Computed values

We ran r²SCAN on TiCd (Pm-3m) and found that its D_calc is 7.189 g/cc, its ⟨d_NN⟩ is 2.886 Å, its cell length a is 3.333 Å and its shortest Cd nearest-neighbor distance is 2.886 Å.

When Si2CGe (P-4m2) is calculated with GGA-PBE, the cell length a is 3.451 Å, the lattice parameter c is 5.135 Å, the D_calc is 3.824 g/cc, the ⟨d_NN⟩ is 2.079 Å, the smallest first-neighbour distance of silicon is 1.995 Å and the longest center-to-vertex distance in the Si coordination polyhedron is 1.995 Å.